Task: estimate the r2SCAN+U result for Y7AlW8O32 [Fmmm] (remark: the magnetic order is undecided).
Answer: magnetic moment 0.08 μ_B/atom

Task: estimate the r2SCAN result for CeZr3C2N2 [P63mc].
Answer: formation enthalpy -1.39 eV per atom

Q: What does HSE06, as a correction to r2SCAN+rVV10 give for the (001) triclinic BiCuF8 surface [P-1, No. 2]?
A: The IP (HSE06) is 12.33 eV and the electron affinity χ of the lowest-energy surface calculated with HSE06 is 8.79 eV.

Q: What does r2SCAN+rVV10 give for X2-Lu2SiO5?
A: The formation enthalpy is -3.67 eV per atom.